- Ga2Pt9Hf in #123: r²SCAN ε1 at 633 nm 17, ε″(633 nm) 32
- Cu4Pt3 in #146: r²SCAN ε1 at 633 nm -9.3, ε″(633 nm) 23
- PdRh4Ca2As3 in #115: r²SCAN ε1 at 633 nm -6.1, ε″(633 nm) 16
- GaNi3Sc3 in #63: r²SCAN ε1 at 633 nm -1.1, ε″(633 nm) 17
- Ni3AuN in Cmmm: r²SCAN ε1 at 633 nm 0.11, ε″(633 nm) 14
- AlZnAg2Se4 in #82: r2SCAN+rVV10 ε1 at 633 nm 3.7, ε″(633 nm) 0.89
- ZnCu2MgSr in #44: r²SCAN ε1 at 633 nm -15, ε″(633 nm) 11
- Au5AgY6 in #65: r²SCAN ε1 at 633 nm -3.6, ε″(633 nm) 5.4
- RhZr2Ge2 in #12: r²SCAN ε1 at 633 nm 5.4, ε″(633 nm) 23
- TlKAsSe3 in #59: r2SCAN+rVV10 ε1 at 633 nm 6.7, ε″(633 nm) 2.2
- Ga3RhScY2Ge2 in #38: r²SCAN ε1 at 633 nm 8.9, ε″(633 nm) 21
- AuPt6Fe in #123: r²SCAN ε1 at 633 nm -18, ε″(633 nm) 28
- CuSc2La in #123: r²SCAN ε1 at 633 nm -9.7, ε″(633 nm) 20
- Ga2Pt2YBa in #164: r²SCAN ε1 at 633 nm -6.7, ε″(633 nm) 12
- Ni2Zr in #63: r²SCAN ε1 at 633 nm -4.0, ε″(633 nm) 24
- Pd5ZrP in #123: r²SCAN ε1 at 633 nm 10, ε″(633 nm) 27
- Al5Mg4 in #194: r²SCAN ε1 at 633 nm -31, ε″(633 nm) 31
- In3Mg6Sr2 in #189: r²SCAN ε1 at 633 nm -6.9, ε″(633 nm) 14
- AuAl in P21/m: r²SCAN ε1 at 633 nm -0.74, ε″(633 nm) 26
- GaPd2SrGe in #129: r²SCAN ε1 at 633 nm -11, ε″(633 nm) 9.9
- ZnMgYLa in #216: r²SCAN ε1 at 633 nm -2.3, ε″(633 nm) 20
- Cu3In in I4/mmm: r²SCAN ε1 at 633 nm -8.7, ε″(633 nm) 6.6
- Lu5NiPb3 in P63/mcm: r²SCAN ε1 at 633 nm 2.0, ε″(633 nm) 19
- GaZn2Rh3 in #123: r²SCAN ε1 at 633 nm 0.54, ε″(633 nm) 15